Formula  Symmetry  Method  Bulk modulus [GPa]
NaBaTa2O6  P4/mmm  r²SCAN  203
Ag$_{2}$LaLuS$_{4}$  No. 7  r²SCAN  50
Sr2ZnTeO6  P21/c  r²SCAN  139
MgMnF$_{6}$  No. 225  GGA-PBE  76
La$_{3}$Tb$_{2}$Mg$_{3}$  No. 224  GGA-PBE  35
CaRh$_{4}$P$_{3}$  No. 123  r²SCAN  167
PtS (platinum monosulfide)  No. 131  r²SCAN  144
NiB3P5  Pmma  GGA-PBE  147